Simulation summary

According to r2SCAN, amorphous As29Ge22Se49 (remark: a learned potential made the glass) has a dielectric constant κ (static) of 11.2.